formula  functional  remark  result
amorphous As23Ge5Se72  r2SCAN+rVV10  a learned potential made the glass  dens. 4.330 g/cc; Young's modulus of elasticity 14.526 GPa; mean coordination 2.333; average bond distance 2.403 Å; formation energy relative to the pure elements -0.034 eV atom⁻¹
Al25Si12.5O62.5 glass  r2SCAN+rVV10  a learned potential made the glass  mass density ρm 2.97 g/cc
Ga26Ge12Se62 glass  r2SCAN+rVV10  a learned potential made the glass  mass density ρm 4.55 g/cc
Si0.95Al0.05O1.34N0.423 glass  r2SCAN+rVV10  a learned potential made the glass  mass density ρm 2.50 g/cc